First-principles data

Calculations on TiSSe (space group #156) (with the lattice vectors of SnSSe) with rev-vdW-DF2 (remark: doubtful: the gap is so narrow that the bands may be crossed or inverted) yield a calculated direct band gap of 0.140 eV.
With PBE+D3(BJ), we obtain for 1T-TiSe2 (space group #164) (under 3 GPa) (remark: without LO-TO splitting) a maximum zone-center phonon frequency (no LO-TO splitting) of 331 cm⁻¹.
With PBE+U, we obtain for NbMnF7 (space group #11) an atomic volume of 14 Å3/atom.
With DFT-LDA, we obtain for Ga2SeS (space group #156) (P3m1-type order, 33% pairs of dissimilar atoms) a calculated bandgap energy of 0.9 eV.
With optB88-vdW, we obtain for PtMoTe4 (space group P2/m) an atomic volume of 27 Å3/atom.
Calculations on Bi2MnCa (space group #129) (under +4.5% shear between [110] and [001]) with DFT (PBE) (remark: not the ground state) yield a mean distance to the closest neighbouring atom of 3.046 Å, a minimum distance from Mn to its nearest neighbors of 2.812 Å and a d_max from Mn to its first coordination shell of 2.813 Å.
Calculations on GaInSe2 (space group #123) (under biaxial strain of +1.5% in the (001) plane) with DFT (PBE) yield a calculated bandgap energy of 0.0 eV.
Calculations on TiCrCN (space group #160) (under biaxial strain of -1% in the (0001) plane) with DFT (PBEsol) (remark: not the ground state) yield an atomic volume of 9 Å3/atom.